Calculations on the (20-1) surface of NbP2 (C2/m) with r2SCAN meta-GGA yield a γ_surf of 1.49 J/m^2. Calculations on ZnV4O11 (C2/m) with r2SCAN meta-GGA yield an incompressibility of 75 GPa.